DFT results

* VMnF6 [R-3]: GGA-PBEsol (remark: not the ground state) lowest Γ-point phonon frequency excluding acoustic modes (imaginary reported as negative) 62.85 cm-1
* BiNbO4 [P2/c], on the lattice of InNbO4: HSE06 hybrid DFT calculated bandgap 3.09 eV [measured: unstrained BiNbO4 (phase not stated): band gap = 3.5 eV]